MnNiCl₆ (space group P-31m, No. 162), neutral hydrogen interstitial, 24-atom cell
functional: r2SCAN+rVV10
largest shift of a host atom: 0.427 Å

Sn₅As₄P(100) surface (space group I4/mmm, No. 139), 6.0 Å film
functional: DFT-HSE06
remark: doubtful: the cell's symmetry or starting geometry may have kept it from a lower structure
density of states within about 0.2 eV of the Fermi level: 0.447 states/eV per atom

Bi₂SbTe₄ (space group Imma, No. 74)
functional: MACE-MPA-0 (machine-learned potential)
volume: 35.8 Å³/atom

Li3Ta2NbCo3Al3 (space group Imm2)
functional: DFT (LDA)
remark: doubtful: it includes the strain energy of another functional's geometry
energy of mixing from LiTaCoAl and LiNbCoAl in the F-43m structure: -0.384 meV/atom

Ca₂Ag (space group I4/mmm, No. 139)
functional: DFT-r2SCAN
computed band gap: 0.00 eV

Ti₄ZnGeC₂(11-20) surface (space group P-6m2, No. 187), 7.6 Å film
functional: DFT-r2SCAN
density of states within about 0.2 eV of the Fermi level: 0.607 states/eV per atom

Cu₄InSb (space group F-43m, No. 216), germanium replacing antimony, 1 in 4
functional: PET-MAD-S 1.6+D3(BJ) (machine-learned potential)
substitution energy: 0.04 eV

Mn9SiGe2 (space group P-3m1)
functional: PET-OMat-S (machine-learned potential)
energy of formation: -0.19 eV/atom

MgLa₂Zn₃Ga₄ (space group C222, No. 21), silicon replacing gallium (site 2 of 3), 1 in 12
functional: DFT-PBEsol
density of states within about 0.4 eV of the Fermi level: 0.321 states/eV per atom

YTaGe (space group I4/mmm)
functional: DFT-r2SCAN
lattice constant a: 4.015 Å
lattice constant c: 15.71 Å

Cd₄SSe₂Te (space group Amm2, No. 38)
functional: Stillinger-Weber (force field)
volume: 28.4 Å³/atom

TaWMoSi6 (space group I4mm)
functional: r2SCAN-L
density of states within about 0.4 eV of the Fermi level: 0.206 states/eV per atom

BaSnS₃ (space group P4mm, No. 99)
functional: DFT-r2SCAN
lattice constant a: 4.764 Å
lattice constant c: 6.144 Å
density: 4.194 g/cm³
mean distance to the nearest neighbour: 2.609 Å
mean distance from Sn to its 6 nearest neighbours: 2.720 Å
expt.: BaSnS3 (monoclinic): density = 4.14 g/cm³ (experimental)

Pt7Ag5 (space group P2/m), Zn substituting for Ag (next to 5 Ag and 7 Pt), 1 in 10
functional: DFT-PBEsol
substitution energy: -0.99 eV

TaNbW₂(110) surface (space group Fm-3m, No. 225), 4.5 Å film
functional: r2SCAN+SOC
computed band gap: 0.00 eV

Cr4NiGaS8 (space group F-43m), neutral S-on-Cr antisite, 28-atom cell
functional: DFT-r2SCAN
remark: doubtful
density of states within about 0.4 eV of the Fermi level: 0.209 states/eV per atom
spin polarisation near the Fermi level: 78.92 %
net spin moment of the cell: 19.96 μB
largest spin moment on one atom: 2.896 μB

MnFe₂ZnN (space group P4/mmm, No. 123), neutral missing nitrogen atom, 30-atom cell
functional: DFT-PBEsol
density of states within about 0.4 eV of the Fermi level: 0.908 states/eV per atom
spin polarisation near the Fermi level: -20.95 %
net spin moment of the cell: 28.35 μB
largest spin moment on one atom: 1.817 μB

SnS (space group I4/m), (100) surface, 16.6 Å film
functional: HISS
remark: doubtful: it includes the strain energy of another functional's geometry
surface energy: 0.06 J/m2

Ni₂AgCu₅(110) surface (space group Pmm2, No. 25), 4.2 Å film
functional: DFT-HSE06
remark: doubtful: it includes the strain energy of another functional's geometry
surface energy: 1.30 J/m2

Y₄Cu₂ZnGa (space group R-3m, No. 166), neutral zinc-on-yttrium antisite defect (next to 4 Cu, 3 Ga and 1 Zn), 32-atom cell, from the pure elements
functional: DFT-r2SCAN
defect formation energy: 1.12 eV

HfTi₄N₄(001) surface (space group I4/m, No. 87), 8.4 Å film
functional: DFT-HSE06
density of states within about 0.2 eV of the Fermi level: 0.347 states/eV per atom

Fe₂Ir₅Ni₂(001) surface (space group C2/m, No. 12), 11.1 Å film
functional: DFT-r2SCAN
remark: not the ground state
net moment: 0.80 μB/atom

TaNbN₂ (space group P3m1, No. 156)
functional: DFT-HSE06
density of states within about 0.4 eV of the Fermi level: 0.137 states/eV per atom

Ti₂HgCl₄ (space group C2/m, No. 12)
functional: rVV10
energy of formation: -1.42 eV/atom